Computed values

We ran DFT (LDA) on CrPt₃Se₈ (P2/m) (remark: doubtful: it includes the strain energy of another functional's geometry) and found that its energy of formation is -0.37 eV per atom.

We ran SevenNet-0 (machine-learned potential) on PdSi (P4/nmm) and found that its energy of formation is -0.47 eV per atom. In experiments on PdSi (Pnma), the formation enthalpy is -57.8 kJ/mol, or -0.3 eV/atom.